First-principles data

| Formula | Symmetry | Functional | Modulus of rigidity [GPa] | Young's modulus E [GPa] | Poisson ratio (ν) | Density ρ [g/cc] | B [GPa] | A^U |
|---|---|---|---|---|---|---|---|---|
| AlRh5Sc4 | P4/mmm, no. 123 | r²SCAN | 70.6 | 185 | 0.31 | 7.55 | 161 | 0.06 |
| C17H15BrO | C2, no. 5 | r2SCAN+rVV10 | 5.1 | 13.3 | 0.31 | 1.58 | 11.6 | 2.0 |
| orthorhombic AlPdHo | - | r²SCAN | 36.0 | 97.1 | 0.35 | 8.50 | 107 | 0.69 |
| Mn4Nb5P4 | I4/m, no. 87 | r²SCAN | 114 | 284 | 0.25 | 7.49 | 186 | 0.30 |